Y$_{2}$Se (yttrium selenide) (Cmcm) was studied in HSE06 hybrid DFT, where its calculated electronic band gap equals 0.00 eV.
Within HSE06 hybrid DFT, Na2EuIO6 (P21/c) is found to have a calculated electronic band gap of 3.21 eV.